Calculated properties

We ran rev-vdW-DF2 on CHC adsorbed on W(110) and found that its shortest bond from adsorbate C to surface W is 2.01 Å, its C-C bond length within the adsorbate is 1.41 Å and its C-H bond length within the adsorbate is 1.10 Å.